Simulation summary

1. cubic AuSc3C in Pm-3m, 197Au Mössbauer resonance: r2SCAN Au quadrupole splitting 0.00 mm/s
2. cubic ZnAuHfMg in F-43m, 197Au Mössbauer resonance: r2SCAN Au quadrupole splitting 0.00 mm/s
3. cubic GaAuLi2 in F-43m, 197Au Mössbauer resonance: r2SCAN Au quadrupole splitting 0.00 mm/s
4. AgAuBi in F-43m, 197Au Mössbauer spectrum: r2SCAN Au quadrupole splitting 0.00 mm/s
5. cubic IrRhSr6Ba2 in Fm-3m, 193Ir Mössbauer resonance: r2SCAN Ir quadrupole splitting 0.00 mm/s
6. cubic AuCuPdMg in F-43m, 197Au Mössbauer resonance: r2SCAN Au quadrupole splitting 0.00 mm/s
7. cubic Bi4AuPt2 in Fd-3m, 197Au Mössbauer resonance: r²SCAN+rVV10 Au quadrupole splitting 0.00 mm/s
8. cubic AuNi4Lu in F-43m, 197Au Mössbauer resonance: r2SCAN Au quadrupole splitting 0.00 mm/s